[PBEsol ΔSCF on r2SCAN+rVV10 geometries] pristine W(110), surface W atom (bonded to 10 W, and to N and C of the adsorbate; 0.1 Å above the adsorbate-free surface's top heavy atom) beside reacted Hf(NMe2)4 (split into C8H23HfN4 (on W) and H (on W)), at a coverage of 0.88/nm² (remark: its lab check passed, but had no case like this; other products may be lower): Fermi-referenced W 4f7/2 XPS binding energy calibrated to a single measured peak = 31.41 eV, W 4f7/2 BE shift from the substrate signal = 0.02 eV